Simulation summary

Formula & Space group & Functional & Result \\
\hline
monoclinic URb$_{3}$I$_{2}$Cl$_{6}$ & C2/m, monoclinic & r2SCAN+U shifted to the HSE06 gap & n(589 nm) at 10° from the a axis 1.81; RI at 589 nm (close to the ab-plane normal) 1.93; n$_b$(589 nm) 1.88 \\
Li$_2$CuPa$_2$S$_6$ & #12 & r2SCAN shifted to the HSE06 gap & n(589 nm, E ⊥ ab) 2.55; n$_b$(589 nm) 2.63; refractive index along the a axis at 589 nm 3.30 \\
RbZn$_2$(BO$_3$)Br$_2$ & #155 & r2SCAN shifted to the HSE06 gap & refractive index for 589 nm light polarised normal to the c axis 1.61; refractive index along the c axis at 589 nm 1.66 \\
Ba$_2$VN$_3$ & #63 & r2SCAN shifted to the HSE06 gap & refractive index along the a axis at 589 nm 2.84; n$_b$(589 nm) 2.81; refractive index along the c axis at 589 nm 3.09 \\
Ba$_2$LaCr$_2$TaO$_8$ & #123 & r2SCAN+U shifted to the HSE06 gap & refractive index for 589 nm light polarised normal to the c axis 2.26; refractive index along the c axis at 589 nm 2.48 \\
Mn$_2$Sb$_3$O$_6$Cl & #13 & r2SCAN+U+rVV10 shifted to the HSE06 gap & principal refractive index at 589 nm (axis inclined 25° to c) 2.11; n$_b$(589 nm) 2.15; n(589 nm) at 11° from the a axis 2.16 \\
C$_{14}$H$_{32}$N$_2$O$_8$P$_2$ & #2 & r2SCAN+rVV10 shifted to the HSE06 gap & principal refractive index at 589 nm (axis inclined 14° to c) 1.58; RI at 589 nm (vibration direction 36° from b) 1.66; n(589 nm) at 36° from the a axis 1.69 \\
CsMoSbO6 & Ima2 & r2SCAN shifted to the HSE06 gap & refractive index along the a axis at 589 nm 2.12; n$_b$(589 nm) 2.19; refractive index along the c axis at 589 nm 2.11 \\
Cs$_3$Sm$_2$DySe$_6$ & #12 & r2SCAN+rVV10 shifted to the HSE06 gap & n(589 nm, E ⊥ ab) 2.36; n$_b$(589 nm) 2.48; refractive index along the a axis at 589 nm 2.48 \\
Np2VCl8 & C2/m & r2SCAN+U+rVV10 shifted to the HSE06 gap & principal refractive index at 589 nm (axis inclined 30° to c) 1.87; n(589 nm) at 35° from the a axis 1.94; n$_b$(589 nm) 2.06 \\
LiGeN & #186 & r2SCAN+rVV10 shifted to the HSE06 gap & refractive index for 589 nm light polarised normal to the c axis 3.02; refractive index along the c axis at 589 nm 2.57 \\
Ba$_2$AcPuO$_6$ & #14 & r2SCAN shifted to the HSE06 gap & RI at 589 nm (close to the ab-plane normal) 2.02; n$_b$(589 nm) 2.03; n(589 nm) at 4° from the a axis 2.04 \\